Calculated properties

At the r2SCAN+rVV10 level, calcium hafnium oxide (CaHfO3) (Pnma) shows a ρ of 7.72 g/cc, an energy relative to competing phases of 143 meV per atom and an atomization energy per atom of 7.06 eV atom⁻¹.

According to DFT-PBE, intermetallic Pt2MnAl (I4/mmm) has a ρ of 13.20 g/cc, an energy relative to competing phases of 59 meV per atom, an atomization energy per atom of 5.30 eV atom⁻¹ and a density of states at the Fermi energy of 0.29 per eV per atom.

At the DFT-r2SCAN level, Si2O4N (Cm) shows a ρ of 2.07 g/cc and an atomization energy per atom of 6.22 eV atom⁻¹.

At the DFT-r2SCAN level, intermetallic LiPrPtSn (F-43m) shows a ρ of 8.60 g/cc, an energy relative to competing phases of 316 meV per atom and a density of states at the Fermi energy of 0.56 per eV per atom.

According to DFT-r2SCAN, intermetallic La2Pt2In (P4/mbm) has a ρ of 10.49 g/cc, an energy relative to competing phases of 10 meV per atom, an atomization energy per atom of 5.49 eV atom⁻¹ and a density of states at the Fermi energy of 0.63 per eV per atom.

According to r2SCAN+rVV10, trirutile Cr2MoO6 has a ρ of 5.37 g/cc, an energy relative to competing phases of -13 meV per atom and an atomization energy per atom of 5.72 eV atom⁻¹.

According to DFT-PBE, niobium beryllium boride (NbBeB) (P-6m2) has a ρ of 6.18 g/cc, an energy relative to competing phases of -98 meV per atom, an atomization energy per atom of 6.33 eV atom⁻¹ and a density of states at the Fermi energy of 0.09 per eV per atom.

At the r2SCAN+U level, Cs2CoPdF6 (Fm-3m) shows a ρ of 5.70 g/cc and an energy relative to competing phases of 15 meV per atom.

At the DFT-r2SCAN level, intermetallic MnAuIn (F-43m) shows a ρ of 9.52 g/cc, an atomization energy per atom of 3.23 eV atom⁻¹ and a density of states at the Fermi energy of 0.584 per eV per atom.

At the DFT-r2SCAN level, cesium lanthanum fluoride (Cs3LaF6) (P-31c) shows a ρ of 3.77 g/cc, an energy relative to competing phases of 50 meV per atom and an atomization energy per atom of 4.62 eV atom⁻¹.

At the DFT-r2SCAN level, V3BN (Cmcm) shows a ρ of 6.02 g/cc, an energy relative to competing phases of 26 meV per atom, an atomization energy per atom of 6.00 eV atom⁻¹ and a density of states at the Fermi energy of 0.48 per eV per atom.

According to r2SCAN+rVV10, potassium platinum phosphide (K2PtP2) (Cmcm) has a ρ of 4.33 g/cc, an energy relative to competing phases of 29 meV per atom and an atomization energy per atom of 3.64 eV atom⁻¹.

At the DFT-r2SCAN level, vanadium tungsten chromium boride (VW2CrB6) (Amm2) shows a ρ of 10.04 g/cc, an atomization energy per atom of 6.59 eV atom⁻¹ and a density of states at the Fermi energy of 0.37 per eV per atom.

In experiments on Pb(SCN)2 (C2/c), the density is 3.82 g/cm³ (monoclinic). At the r2SCAN+rVV10 level, Pb(SCN)2 (C2/c) shows a ρ of 4.19 g/cc, an energy relative to competing phases of 250 meV per atom and an atomization energy per atom of 4.85 eV atom⁻¹.

At the DFT-PBE level, intermetallic Ta3Os (I4/mmm) shows a ρ of 17.88 g/cc, an atomization energy per atom of 8.47 eV atom⁻¹ and a density of states at the Fermi energy of 0.43 per eV per atom.

According to DFT-r2SCAN, Ta3CN (P63mc) has a ρ of 15.18 g/cc, an energy relative to competing phases of 115 meV per atom, an atomization energy per atom of 8.10 eV atom⁻¹ and a density of states at the Fermi energy of 0.14 per eV per atom.

At the r2SCAN+rVV10 level, rubidium sodium copper oxide (RbNaCu2O4) (Cmmm) shows a ρ of 3.93 g/cc, an energy relative to competing phases of 54 meV per atom and an atomization energy per atom of 3.82 eV atom⁻¹.

According to DFT-PBE, Nb13Sb3 (Fm-3) has a ρ of 8.79 g/cc, an energy relative to competing phases of 3 meV per atom, an atomization energy per atom of 6.40 eV atom⁻¹ and a density of states at the Fermi energy of 0.95 per eV per atom.

Experimentally, CsClO3 (R3m) has a density of 3.57 g/cm³ (hexagonal, 298 K). At the r2SCAN+rVV10 level, CsClO3 (R3m) shows a ρ of 3.85 g/cc, an energy relative to competing phases of 75 meV per atom and an atomization energy per atom of 3.03 eV atom⁻¹.

According to DFT-r2SCAN, rubidium niobium oxide (RbNb2O4) (Cmm2) has a ρ of 5.22 g/cc, an energy relative to competing phases of 15 meV per atom, an atomization energy per atom of 6.14 eV atom⁻¹ and a density of states at the Fermi energy of 0.34 per eV per atom.

At the DFT-r2SCAN level, thallium silver oxide (TlAg2O3) (C2/m) shows a ρ of 8.23 g/cc, an energy relative to competing phases of 44 meV per atom and an atomization energy per atom of 3.10 eV atom⁻¹.

At the DFT-PBE level, lithium manganese germanide (Li2MnGe) (P4/nmm) shows a ρ of 4.16 g/cc, an energy relative to competing phases of 26 meV per atom, an atomization energy per atom of 2.96 eV atom⁻¹ and a density of states at the Fermi energy of 0.11 per eV per atom.

As measured, CrO(OH) (bracewellite, Pnma) has a density of 4.47 g/cm³ (single crystal). At the DFT-PBE level, guyanaite (CrO(OH)) (Pmn21) shows a ρ of 4.45 g/cc and an atomization energy per atom of 4.77 eV atom⁻¹.

According to DFT-r2SCAN, rubidium platinum hydride (Rb2PtH2) (I4/mmm) has a ρ of 5.26 g/cc and an atomization energy per atom of 2.73 eV atom⁻¹.